A sulfur atom occupying a carbon lattice site (S(C)) (next to 2 Ge and 2 Si) in ordered Ge1.5Si3.5C [#8] (on 1 of 6 sublattice sites) was studied in DFT-PBEsol, where its substitution energy E_sub equals -0.6 eV. N substituting for S (site 1 of 5) in HgZn6S5Se2 [Cm] (1 in 15) was studied in r²SCAN+D4 (remark: doubtful: it includes the strain energy of another functional's geometry), where its substitution energy E_sub equals 3.2 eV. A silicon atom occupying an aluminum lattice site (Si(Al)) (site 2 of 2) in Ag3CuAl2 [#156] (on 1 of 8 sublattice sites) was studied in DFT-PBEsol, where its substitution energy E_sub equals 0.5 eV. Within PET-OMat-S (machine-learned potential), Sn substituting for W in WRh3 [P63/mmc] (1 in 6) is found to have a substitution energy E_sub of 0.3 eV. Zn substituting for Al in CrCuAl [P4/nmm] (1 in 8) was studied in DFT-PBEsol, where its substitution energy E_sub equals 0.7 eV. Within r²SCAN+SOC, a zinc atom occupying an arsenic lattice site (Zn(As)) in a sheet of AsP (on 1 of 16 sublattice sites) (remark: doubtful: it includes the strain energy of another functional's geometry) is found to have a substitution energy E_sub of 1.0 eV. Within PET-OMat-S (machine-learned potential), a ruthenium atom occupying an iridium lattice site (Ru(Ir)) in Ba2Ir2BSn2 [#12] (on 1 of 8 sublattice sites) is found to have a substitution energy E_sub of 0.8 eV. Within DFT-r2SCAN, a lanthanum atom occupying a scandium lattice site (La(Sc)) in Sc4Ir7Ge6 [#229] (on 1 of 8 sublattice sites) is found to have a substitution energy E_sub of 0.9 eV. Within DFT-HSE06, a cobalt atom occupying a nickel lattice site (Co(Ni)) (site 1 of 2) in TiNi2 [#194] (on 1 of 24 sublattice sites) is found to have a substitution energy E_sub of 0.8 eV. A vanadium atom occupying a niobium lattice site (16-fold site) in Be3Nb [#166] (on 1 of 12 sublattice sites) was studied in DFT-PBEsol, where its substitution energy E_sub equals 0.1 eV. An iridium atom occupying a vanadium lattice site (Ir(V)) in ScVO4 [#15] (on 1 of 4 sublattice sites) was studied in mBEEF (remark: doubtful: it includes the strain energy of another functional's geometry), where its substitution energy E_sub equals 7.8 eV. Within DFT (LDA), a selenium atom occupying an indium lattice site (Se(In)) in wurtzite InAs [#186] (on 1 of 18 sublattice sites) (remark: doubtful: it includes the strain energy of another functional's geometry) is found to have a substitution energy E_sub of 2.4 eV. A titanium atom occupying a chromium lattice site (Ti(Cr)) (8-fold site) in Cr4VTe8 [#164] (on 1 of 8 sublattice sites) was studied in DFT-r2SCAN, where its substitution energy E_sub equals -1.3 eV. An oxygen atom occupying a nitrogen lattice site (O(N)) (site 2 of 4) in Hf2Ti3CN4 [#107] (on 1 of 20 sublattice sites) was studied in DFT-PBEsol, where its substitution energy E_sub equals -1.3 eV. Within DFT-PBEsol, P substituting for O (site 1 of 6) in Y4Zr3O12 [P-1] (1 in 24) is found to have a substitution energy E_sub of 6.8 eV. Within r²SCAN+SOC, Ca substituting for Sr in Sr2MgGa3Al4 [C222] (1 in 6) (remark: doubtful: it includes the strain energy of another functional's geometry) is found to have a substitution energy E_sub of 0.2 eV.